According to SevenNet-0 (machine-learned potential), a neutral Ru vacancy in Mo3Ru2Ni (P-6m2) (54-atom cell, from the pure elements) has an energy of formation of 2.29 eV. At the HISS level, a (010)-oriented surface of ordered Cs0.5K0.5C (Pnma) (11.7 Å film) shows a calculated band gap of 3.88 eV.